First-principles data

DFT-PBEsol predicts that BaCaAuP [#216] has an elastic tensor component C44 of 10.66 GPa, a VRH Poisson's ratio of 0.338, a longitudinal wave speed cL in a polycrystal of 3.379 km s⁻¹, a polycrystalline shear wave velocity of 1.671 km s⁻¹ and a Debye temperature from elastic constants of 189.0 K.
vdW-DF predicts that NaGeSb [#160] has an elastic tensor component C44 of 10.05 GPa, a VRH Poisson's ratio of 0.263, a longitudinal wave speed cL in a polycrystal of 3.315 km s⁻¹, a polycrystalline shear wave velocity of 1.879 km s⁻¹ and a Debye temperature from elastic constants of 199.4 K.
MACE-MPA-0 (machine-learned potential) gives MgFeNi2C [P4/mmm] an elastic tensor component C44 of 71.27 GPa, a VRH Poisson's ratio of 0.292, a longitudinal wave speed cL in a polycrystal of 6.260 km s⁻¹, a polycrystalline shear wave velocity of 3.396 km s⁻¹ and a Debye temperature from elastic constants of 505.0 K.
PET-OMat-S (machine-learned potential) gives TaW2Mo5 [I4/mmm] an elastic tensor component C44 of 99.27 GPa, a VRH Poisson's ratio of 0.305, a longitudinal wave speed cL in a polycrystal of 5.557 km s⁻¹, a polycrystalline shear wave velocity of 2.942 km s⁻¹ and a Debye temperature from elastic constants of 387.4 K.
PET-OMat-S (machine-learned potential) gives In4Ga3AlAs8 [#115] an elastic tensor component C44 of 38.22 GPa, a VRH Poisson's ratio of 0.265, a theoretical Vickers hardness (Hv, empirical model) of 4.449 GPa, a longitudinal wave speed cL in a polycrystal of 4.271 km s⁻¹, a polycrystalline shear wave velocity of 2.415 km s⁻¹ and a Debye temperature from elastic constants of 267.9 K.
MACE-MPA-0 (machine-learned potential) gives ZnLaSn [#129] an elastic tensor component C44 of 13.49 GPa, a VRH Poisson's ratio of 0.329, a longitudinal wave speed cL in a polycrystal of 3.488 km s⁻¹, a polycrystalline shear wave velocity of 1.763 km s⁻¹ and a Debye temperature from elastic constants of 197.8 K.
MACE-MPA-0 (machine-learned potential) predicts that AgScZr2 [#99] has an elastic tensor component C44 of 47.10 GPa, a VRH Poisson's ratio of 0.319, a longitudinal wave speed cL in a polycrystal of 4.397 km s⁻¹, a polycrystalline shear wave velocity of 2.268 km s⁻¹ and a Debye temperature from elastic constants of 270.5 K.
MACE-MPA-0 (machine-learned potential) gives Co3GaAl2 [P4/mmm] an elastic tensor component C44 of 128.9 GPa, a VRH Poisson's ratio of 0.266, a longitudinal wave speed cL in a polycrystal of 6.747 km s⁻¹, a polycrystalline shear wave velocity of 3.809 km s⁻¹ and a Debye temperature from elastic constants of 555.6 K.
GFN1-xTB (tight binding) predicts that Al4NP2As [P-4m2] has an elastic tensor component C44 of 39.28 GPa, a VRH Poisson's ratio of 0.305, a theoretical Vickers hardness (Hv, empirical model) of 4.960 GPa, a longitudinal wave speed cL in a polycrystal of 6.437 km s⁻¹, a polycrystalline shear wave velocity of 3.408 km s⁻¹ and a Debye temperature from elastic constants of 425.0 K.
MACE-MPA-0 (machine-learned potential) predicts that HgPbO3 [#161] has an elastic tensor component C44 of 39.39 GPa, a largest normal-mode wavenumber at the simulation cell's Brillouin-zone center of 561.2 cm^-1, a VRH Poisson's ratio of 0.335, a longitudinal wave speed cL in a polycrystal of 3.960 km s⁻¹, a polycrystalline shear wave velocity of 1.972 km s⁻¹ and a Debye temperature from elastic constants of 268.4 K.
PET-OMat-S (machine-learned potential) predicts that SrOsIrSe6 [#149] (remark: doubtful: it relaxed to a cell whose proportions differ from the given one's by over 8%) has an elastic tensor component C44 of 17.03 GPa, a VRH Poisson's ratio of 0.370, a longitudinal wave speed cL in a polycrystal of 2.457 km s⁻¹, a polycrystalline shear wave velocity of 1.114 km s⁻¹ and a Debye temperature from elastic constants of 127.4 K.
PET-MAD-S 1.6 (machine-learned potential) predicts that RbK2Ag3Sb2 [#166] has an elastic tensor component C44 of 12.76 GPa, a largest normal-mode wavenumber at the simulation cell's Brillouin-zone center of 198.2 cm^-1, a ΔE_mix vs. R-3m K3Ag3Sb2 and R-3m Rb3Ag3Sb2 of -12.48 meV atom⁻¹, a VRH Poisson's ratio of 0.282, a longitudinal wave speed cL in a polycrystal of 2.651 km s⁻¹ and a polycrystalline shear wave velocity of 1.461 km s⁻¹.
DFT-r2SCAN gives HfSi [Fm-3m] an elastic tensor component C44 of 27.63 GPa, a VRH Poisson's ratio of 0.317, a longitudinal wave speed cL in a polycrystal of 4.641 km s⁻¹, a polycrystalline shear wave velocity of 2.404 km s⁻¹ and a Debye temperature from elastic constants of 300.0 K.
PET-OMat-S (machine-learned potential) predicts that Cd3HgSe2Te2 [P3m1] has an elastic tensor component C44 of 11.88 GPa, a VRH Poisson's ratio of 0.338, a longitudinal wave speed cL in a polycrystal of 3.078 km s⁻¹, a polycrystalline shear wave velocity of 1.522 km s⁻¹ and a Debye temperature from elastic constants of 158.2 K.
PET-MAD-S 1.6 (machine-learned potential) predicts that SrCuBiF [#129] has an elastic tensor component C44 of 30.26 GPa, a VRH Poisson's ratio of 0.342, a longitudinal wave speed cL in a polycrystal of 3.255 km s⁻¹, a polycrystalline shear wave velocity of 1.596 km s⁻¹ and a Debye temperature from elastic constants of 191.1 K.
MACE-MPA-0 (machine-learned potential) gives CaAl2SnO6 [#146] an elastic tensor component C44 of 72.11 GPa, a VRH Poisson's ratio of 0.274, a longitudinal wave speed cL in a polycrystal of 7.512 km s⁻¹, a polycrystalline shear wave velocity of 4.195 km s⁻¹ and a Debye temperature from elastic constants of 630.2 K.
MACE-MPA-0 (machine-learned potential) predicts that Hf2ZrAl [P4/mmm] has an elastic tensor component C44 of 82.58 GPa, a VRH Poisson's ratio of 0.313, a longitudinal wave speed cL in a polycrystal of 4.545 km s⁻¹, a polycrystalline shear wave velocity of 2.373 km s⁻¹ and a Debye temperature from elastic constants of 288.5 K.
PET-OMat-S (machine-learned potential) gives WZrC2 [P-6] an elastic tensor component C44 of 117.2 GPa, a VRH Poisson's ratio of 0.330, a longitudinal wave speed cL in a polycrystal of 6.047 km s⁻¹, a polycrystalline shear wave velocity of 3.045 km s⁻¹ and a Debye temperature from elastic constants of 439.6 K.
MACE-MPA-0 (machine-learned potential) gives BaNi3Ga2 [P6/mmm] an elastic tensor component C44 of 38.78 GPa, a VRH Poisson's ratio of 0.297, a longitudinal wave speed cL in a polycrystal of 4.018 km s⁻¹, a polycrystalline shear wave velocity of 2.158 km s⁻¹ and a Debye temperature from elastic constants of 278.3 K.
DFT-PBEsol gives zinc-blende CoN an elastic tensor component C44 of 66.71 GPa, a VRH Poisson's ratio of 0.411, a longitudinal wave speed cL in a polycrystal of 7.307 km s⁻¹, a polycrystalline shear wave velocity of 2.844 km s⁻¹ and a Debye temperature from elastic constants of 457.3 K.
DFT-HSE06 predicts that Zr2MoAu [Fm-3m] has an elastic tensor component C44 of 62.54 GPa, a VRH Poisson's ratio of 0.344, a longitudinal wave speed cL in a polycrystal of 4.715 km s⁻¹, a polycrystalline shear wave velocity of 2.298 km s⁻¹ and a Debye temperature from elastic constants of 288.4 K.
DFT-PBEsol predicts that Hf3TiRh4Bi4 [#215] has an elastic tensor component C44 of 51.19 GPa, a VRH Poisson's ratio of 0.332, a longitudinal wave speed cL in a polycrystal of 4.162 km s⁻¹, a polycrystalline shear wave velocity of 2.087 km s⁻¹ and a Debye temperature from elastic constants of 253.0 K.
MACE-MPA-0 (machine-learned potential) gives Mg2AlNbO6 [#146] an elastic tensor component C44 of 76.30 GPa, a VRH Poisson's ratio of 0.285, a longitudinal wave speed cL in a polycrystal of 8.217 km s⁻¹, a polycrystalline shear wave velocity of 4.506 km s⁻¹ and a Debye temperature from elastic constants of 683.2 K.
PET-OMat-S (machine-learned potential) gives ZnYPd2 [#123] an elastic tensor component C44 of 32.09 GPa, a VRH Poisson's ratio of 0.361, a longitudinal wave speed cL in a polycrystal of 4.118 km s⁻¹, a polycrystalline shear wave velocity of 1.922 km s⁻¹ and a Debye temperature from elastic constants of 245.3 K.
PET-OMat-S (machine-learned potential) predicts that Ca2DyS3 [#164] has an elastic tensor component C44 of 55.65 GPa, a VRH Poisson's ratio of 0.234, a longitudinal wave speed cL in a polycrystal of 5.508 km s⁻¹, a polycrystalline shear wave velocity of 3.246 km s⁻¹ and a Debye temperature from elastic constants of 380.3 K.
PET-OMat-S (machine-learned potential) gives PbGe7 [#146] an elastic tensor component C44 of 29.36 GPa, a VRH Poisson's ratio of 0.233, a longitudinal wave speed cL in a polycrystal of 3.681 km s⁻¹, a polycrystalline shear wave velocity of 2.173 km s⁻¹ and a Debye temperature from elastic constants of 249.2 K.
GFN1-xTB (tight binding) predicts that VPd7 [#139] has an elastic tensor component C44 of 49.89 GPa, a VRH Poisson's ratio of 0.404, a longitudinal wave speed cL in a polycrystal of 4.071 km s⁻¹, a polycrystalline shear wave velocity of 1.638 km s⁻¹ and a Debye temperature from elastic constants of 224.6 K.
DFT-PBEsol gives GaAl5Sb3As3 [#156] an elastic tensor component C44 of 25.85 GPa, a VRH Poisson's ratio of 0.278, a theoretical Vickers hardness (Hv, empirical model) of 4.699 GPa, a longitudinal wave speed cL in a polycrystal of 4.882 km s⁻¹, a polycrystalline shear wave velocity of 2.708 km s⁻¹ and a Debye temperature from elastic constants of 303.5 K.
PET-OMat-S (machine-learned potential) predicts that Fe5Pb [#164] has an elastic tensor component C44 of 48.00 GPa, a VRH Poisson's ratio of 0.331, a longitudinal wave speed cL in a polycrystal of 4.107 km s⁻¹, a polycrystalline shear wave velocity of 2.064 km s⁻¹ and a Debye temperature from elastic constants of 288.1 K.
MACE-MPA-0 (machine-learned potential) predicts that Zr3ScCd4 [#107] has an elastic tensor component C44 of 42.14 GPa, a VRH Poisson's ratio of 0.298, a longitudinal wave speed cL in a polycrystal of 3.764 km s⁻¹, a polycrystalline shear wave velocity of 2.020 km s⁻¹ and a Debye temperature from elastic constants of 238.6 K.
MACE-MPA-0 (machine-learned potential) gives NbV2SiC4 [#156] an elastic tensor component C44 of 39.76 GPa, a VRH Poisson's ratio of 0.367, a longitudinal wave speed cL in a polycrystal of 6.764 km s⁻¹, a polycrystalline shear wave velocity of 3.101 km s⁻¹ and a Debye temperature from elastic constants of 456.0 K.
MACE-MPA-0+D3(BJ) (machine-learned potential) predicts that GeSbSe3 [#148] has an elastic tensor component C44 of 5.52 GPa, a largest normal-mode wavenumber at the simulation cell's Brillouin-zone center of 297.1 cm^-1 and a VRH Poisson's ratio of 0.300.